Computed values

- orthorhombic perovskite scandium orthoaluminate: r2SCAN shear modulus 132 GPa, Young's modulus 331 GPa; vs measured: shear modulus = 140 GPa (perovskite, isotropic aggregate)